DFT results

## Fe2Ni3Pt (space group P4/mmm)
DFT-HSE06 results
remark: doubtful: it relaxed to a cell whose proportions differ from the given one's by over 8%
formation energy: -0.23 eV per atom

## Ba2PdAgC (space group P4/mmm)
DFT (LDA) results
formation energy: -0.06 eV per atom

## ZrTi4VN6 (space group R3)
PET-OMat-S (machine-learned potential) results
formation energy: -1.55 eV per atom

## TaGeSi (space group P4/mmm)
PET-OMat-S (machine-learned potential) results
formation energy: -0.26 eV per atom

## Sc2InYN4 (space group Cmmm)
TM results
formation energy: -1.38 eV per atom

## cubic sodium tetraselenophosphate (space group I-43m)
DFT-r2SCAN results
formation energy: -0.91 eV per atom

## BaLa3Pd (space group Pm-3m)
AM05 results
formation energy: -0.11 eV per atom

## HfTi2Rh2NiAl3 (space group Amm2)
AM05 results
formation energy: -0.72 eV per atom

## ZnHg4SSeTe3 (space group Cm)
DFT-PBEsol results
formation energy: -0.22 eV per atom

## MgPb2HgTe4 (space group P2/m)
PET-OMat-S (machine-learned potential) results
formation energy: -0.39 eV per atom

## Sr2CaMgO4 (space group Cmmm)
RPA@r2SCAN results
formation energy: -2.88 eV per atom

## Ta4C (space group I4_1/amd)
DFT-r2SCAN results
formation energy: -0.09 eV per atom